Formula & Space group & Case & Theory & Remark & Barrier to splitting adsorbed CH4 in r2SCAN [eV] & Barrier to splitting gaseous CH4 in r2SCAN [eV] & Energy of CH4's fragments side by side in r2SCAN [eV] & Transition-state energy for splitting CH4 in r2SCAN [eV] \\
\hline
ordered In0.125Ga0.875Sb & F-43m, No. 216 & (110) slab & r2SCAN & on the InGa3Sb4 side of (110), C next to Ga, H to Ga and Sb & 1.90 & 1.82 & 0.80 & 1.82 \\
Pd20Te7 & R-3 & (01-12) surface & r2SCAN & on (01−12), next to Pd & 0.92 & 0.73 & 0.45 & 0.73 \\